DFT results

- tetragonal Eu1 Pb1 (P4/mmm): DFT (r2SCAN) C_abs/V of a small sphere in water (400–700 nm) 21 μm²/μm³, C_abs/V of a small sphere in water (700–1350 nm) 6.0 μm²/μm³